## monoclinic ZrO2 [P21/c], interstitial O, in its lowest form at each charge
HSE06 results
remark: not checked against measurements
variation in defect formation energy with Fermi level at the top of the valence band, charge state +2, isotropic volume change of -1.5%: 78 meV
variation in defect formation energy with Fermi level at the top of the valence band, charge state +2, isotropic volume change of +1.5%: -108 meV
formation energy at -2% (001) biaxial strain relative to the unstrained crystal, charge state +2, Fermi level at the valence band maximum: 102 meV
formation energy at +2% (001) biaxial strain relative to the unstrained crystal, charge state +2, Fermi level at the valence band maximum: -157 meV
change in defect formation energy at -1% strain under uniaxial stress along [100], charge state +2, Fermi level at the VBM: -13 meV
change in defect formation energy at +1% strain under uniaxial stress along [100], charge state +2, Fermi level at the VBM: 6 meV

## diamond cubic silicon, substitutional germanium atom complexed with a substitutional nitrogen atom, lowest formation energy configuration for each q
HSE06 results
variation in defect formation energy with Fermi level at the top of the valence band, charge state -1, isotropic volume change of -1.5%: -191 meV
variation in defect formation energy with Fermi level at the top of the valence band, charge state -1, isotropic volume change of +1.5%: 178 meV
formation energy relative to the unstrained crystal at -2% biaxial strain in the (001) plane, most stable orientation, defect charge -1, Fermi energy at the valence band edge: -485 meV
formation energy relative to the unstrained crystal at +2% biaxial strain in the (001) plane, most stable orientation, defect charge -1, Fermi energy at the valence band edge: 86 meV
formation enthalpy change of the defect in charge state -1 with uniaxial loading along [110] to -1% strain, preferred orientation, Fermi energy at the valence-band edge: -224 meV
formation enthalpy change of the defect in charge state -1 with uniaxial loading along [110] to +1% strain, preferred orientation, Fermi energy at the valence-band edge: -51 meV

## 2H-aluminum nitride, oxygen-for-nitrogen substitution complexed with a silicon-for-aluminum substitution, lowest formation energy configuration for each q
HSE06 results
remark: not checked against measurements
variation in defect formation energy with Fermi level at the top of the valence band, charge state -1, isotropic volume change of -1.5%: 61 meV
formation energy at -2% (001) biaxial strain relative to the unstrained crystal, charge state -1, Fermi level at the valence band maximum: 118 meV
formation enthalpy change of the defect in charge state -1 with uniaxial loading along [100] to -1% strain, preferred orientation, Fermi energy at the valence-band edge: -4 meV

## 3C-SiC [F-43m], interstitial N, in its lowest form at each charge
HSE06 results
remark: not checked against measurements
variation in defect formation energy with Fermi level at the top of the valence band, charge state +2, isotropic volume change of -1.5%: 223 meV
variation in defect formation energy with Fermi level at the top of the valence band, charge state +2, isotropic volume change of +1.5%: -218 meV
formation energy relative to the unstrained crystal at -2% biaxial strain in the (001) plane, most stable orientation, defect charge +2, Fermi energy at the valence band edge: 310 meV
formation energy relative to the unstrained crystal at +2% biaxial strain in the (001) plane, most stable orientation, defect charge +2, Fermi energy at the valence band edge: -236 meV
formation enthalpy change of the defect in charge state +2 with uniaxial loading along [110] to -1% strain, preferred orientation, Fermi energy at the valence-band edge: 168 meV
formation enthalpy change of the defect in charge state +2 with uniaxial loading along [110] to +1% strain, preferred orientation, Fermi energy at the valence-band edge: -60 meV

## alpha-quartz SiO2 [P3221], F on O's site next to a vacancy of Si, in its lowest form at each charge
HSE06 results
remark: depends on the cell's size; not checked against measurements
variation in defect formation energy with Fermi level at the top of the valence band, charge state -1, isotropic volume change of -1.5%: -7 meV
variation in defect formation energy with Fermi level at the top of the valence band, charge state -1, isotropic volume change of +1.5%: 3 meV
formation energy at -2% (001) biaxial strain relative to the unstrained crystal, charge state -1, Fermi level at the valence band maximum: 115 meV
formation enthalpy change of the defect in charge state -1 with uniaxial loading along [100] to -1% strain, preferred orientation, Fermi energy at the valence-band edge: 9 meV
formation enthalpy change of the defect in charge state -1 with uniaxial loading along [100] to +1% strain, preferred orientation, Fermi energy at the valence-band edge: -94 meV

## ferroelectric orthorhombic hafnium oxide, titanium-for-hafnium substitution complexed with the oxygen self-interstitial, lowest formation energy configuration for each q
HSE06 results
remark: not checked against measurements
variation in defect formation energy with Fermi level at the top of the valence band, charge state +2, isotropic volume change of -1.5%: 54 meV
variation in defect formation energy with Fermi level at the top of the valence band, charge state +2, isotropic volume change of +1.5%: -73 meV
formation energy at -2% (001) biaxial strain relative to the unstrained crystal, charge state +2, Fermi level at the valence band maximum: 121 meV
formation energy at +2% (001) biaxial strain relative to the unstrained crystal, charge state +2, Fermi level at the valence band maximum: -188 meV
change in defect formation energy at -1% strain under uniaxial stress along [100], charge state +2, Fermi level at the VBM: 60 meV
change in defect formation energy at +1% strain under uniaxial stress along [100], charge state +2, Fermi level at the VBM: -69 meV

## monoclinic IGZO [P2/m, No. 10], gallium-on-zinc antisite defect, ordered cation distribution, stable (not metastable) configuration for each charge state
HSE06 results
remark: not checked against measurements
variation in defect formation energy with Fermi level at the top of the valence band, charge state +1, isotropic volume change of -1.5%: 5 meV
variation in defect formation energy with Fermi level at the top of the valence band, charge state +1, isotropic volume change of +1.5%: -5 meV
formation energy at -2% (001) biaxial strain relative to the unstrained crystal, charge state +1, Fermi level at the valence band maximum: -209 meV
formation energy at +2% (001) biaxial strain relative to the unstrained crystal, charge state +1, Fermi level at the valence band maximum: 161 meV
change in defect formation energy at -1% strain under uniaxial stress along [100], charge state +1, Fermi level at the VBM: -28 meV
change in defect formation energy at +1% strain under uniaxial stress along [100], charge state +1, Fermi level at the VBM: 27 meV

## wurtzite GaN [P63mc], As on N's site next to As on N's site, in its lowest form at each charge
HSE06 results
remark: not checked against measurements
variation in defect formation energy with Fermi level at the top of the valence band, charge state +2, isotropic volume change of -1.5%: 607 meV
variation in defect formation energy with Fermi level at the top of the valence band, charge state +2, isotropic volume change of +1.5%: -592 meV
formation energy at -2% (001) biaxial strain relative to the unstrained crystal, charge state +2, Fermi level at the valence band maximum: 1041 meV
formation energy at +2% (001) biaxial strain relative to the unstrained crystal, charge state +2, Fermi level at the valence band maximum: -762 meV
formation enthalpy change of the defect in charge state +2 with uniaxial loading along [100] to -1% strain, preferred orientation, Fermi energy at the valence-band edge: 80 meV
formation enthalpy change of the defect in charge state +2 with uniaxial loading along [100] to +1% strain, preferred orientation, Fermi energy at the valence-band edge: -188 meV

## theta-alumina, silicon-for-aluminum substitution, lowest formation energy configuration for each q
HSE06 results
remark: not checked against measurements
variation in defect formation energy with Fermi level at the top of the valence band, charge state -1, isotropic volume change of -1.5%: 75 meV
variation in defect formation energy with Fermi level at the top of the valence band, charge state -1, isotropic volume change of +1.5%: -76 meV
formation energy at -2% (001) biaxial strain relative to the unstrained crystal, charge state -1, Fermi level at the valence band maximum: 4 meV
formation energy at +2% (001) biaxial strain relative to the unstrained crystal, charge state -1, Fermi level at the valence band maximum: -30 meV
change in defect formation energy at -1% strain under uniaxial stress along [100], charge state -1, Fermi level at the VBM: 61 meV
change in defect formation energy at +1% strain under uniaxial stress along [100], charge state -1, Fermi level at the VBM: -62 meV

## beta-gallium oxide, selenium-for-oxygen substitution, lowest formation energy configuration for each q
HSE06 results
remark: not checked against measurements
formation energy change ΔE_form of the defect in charge state 0 for a -1.5% hydrostatic change in cell volume: 263 meV
formation energy change ΔE_form of the defect in charge state 0 for a +1.5% hydrostatic change in cell volume: -255 meV
change in defect formation energy at -2% biaxial strain in the (001) plane for charge state 0: 346 meV
change in defect formation energy at +2% biaxial strain in the (001) plane for charge state 0: -324 meV
strain-induced shift in formation energy for charge state q = 0, uniaxial stress along [100], ε = -1%: 19 meV
strain-induced shift in formation energy for charge state q = 0, uniaxial stress along [100], ε = +1%: -19 meV